{"formula": "Cd1 Mg4 S6 Sn1", "sg": "P2/m", "xc": "PBEsol", "hole effective mass mh* harmonically averaged over directions [mₑ]": 0.529, "arithmetic mean of the Voigt and Reuss shear moduli [GPa]": 42.94, "modulus of elasticity (Hill average) [GPa]": 108.1, "Poisson's ratio (Voigt–Reuss–Hill average)": 0.259, "isotropic aggregate VP [km s⁻¹]": 5.887}
{"formula": "GeSe2", "sg": "P3121", "xc": "WC", "hole effective mass mh* harmonically averaged over directions [mₑ]": 0.631}
{"formula": "NaCdF3", "sg": "Pm-3m", "xc": "HSE06", "remark": "doubtful", "hole effective mass mh* harmonically averaged over directions [mₑ]": 0.975}
{"formula": "Ta2Co2AlSb", "sg": "I-42d", "xc": "r2SCAN", "hole effective mass mh* harmonically averaged over directions [mₑ]": 0.666}
{"formula": "melilite-type Ba2CdGe2O7", "xc": "r2SCAN", "hole effective mass mh* harmonically averaged over directions [mₑ]": 2.878}
{"formula": "scheelite-type YVO4", "case": "biaxial ε∥ = -1.2%, (100) plane", "xc": "PBEsol", "remark": "doubtful", "hole effective mass mh* harmonically averaged over directions [mₑ]": 1.991}
{"formula": "Al4 As4 In1 P1", "sg": "R3m", "xc": "LDA", "hole effective mass mh* harmonically averaged over directions [mₑ]": 0.243}
{"formula": "Cu2 I4 Mg1", "sg": "I-42m", "xc": "LDA", "hole effective mass mh* harmonically averaged over directions [mₑ]": 0.591}
{"formula": "Cu1 Li1 S1", "sg": "Cmcm", "xc": "r2SCAN", "hole effective mass mh* harmonically averaged over directions [mₑ]": 0.367}
{"formula": "Y3CuO6", "sg": "P-1", "xc": "r2SCAN", "remark": "doubtful", "hole effective mass mh* harmonically averaged over directions [mₑ]": 1.409}
{"formula": "Be1 Ca1 H1 Sb1", "sg": "P3m1", "xc": "r2SCAN+SOC", "hole effective mass mh* harmonically averaged over directions [mₑ]": 0.278}
{"formula": "Al1 As1 Hf2 Ni2", "sg": "I-42d", "xc": "r2SCAN+rVV10", "hole effective mass mh* harmonically averaged over directions [mₑ]": 0.610}
{"formula": "Br5 Ga2 I1 K2", "sg": "P1", "xc": "PBEsol", "hole effective mass mh* harmonically averaged over directions [mₑ]": 0.823, "arithmetic mean of the Voigt and Reuss shear moduli [GPa]": 5.12, "modulus of elasticity (Hill average) [GPa]": 13.59, "Poisson's ratio (Voigt–Reuss–Hill average)": 0.326, "isotropic aggregate VP [km s⁻¹]": 2.295}
{"formula": "ordered Hg0.25Zn0.75S", "sg": "P3m1", "case": "biaxially strained by +2% in the (0001) plane, cell otherwise fixed", "xc": "PBEsol", "hole effective mass mh* harmonically averaged over directions [mₑ]": 0.362, "strain energy per atom [meV per atom]": 7.903, "⟨σ∥⟩ (tension positive) [GPa]": 2.949}
{"formula": "Na2 Te4 Ti1 Zn1", "sg": "I-4", "xc": "r2SCAN", "hole effective mass mh* harmonically averaged over directions [mₑ]": 0.879}
{"formula": "Mg5 Pb1 Se6", "sg": "C2/m", "xc": "PBEsol", "hole effective mass mh* harmonically averaged over directions [mₑ]": 0.620, "arithmetic mean of the Voigt and Reuss shear moduli [GPa]": 37.05, "modulus of elasticity (Hill average) [GPa]": 92.75, "Poisson's ratio (Voigt–Reuss–Hill average)": 0.252, "isotropic aggregate VP [km s⁻¹]": 4.673}